DFT results

| formula | symmetry | method | rms atomic displacement of gallium per Cartesian direction at 0 K [Å] | rms atomic displacement of germanium per Cartesian direction at 0 K [Å] | rms atomic displacement of selenium per Cartesian direction at 0 K [Å] |
|---|---|---|---|---|---|
| GaGeSe3 | P-31m | r²SCAN+rVV10 | 0.050 | 0.042 | 0.044 |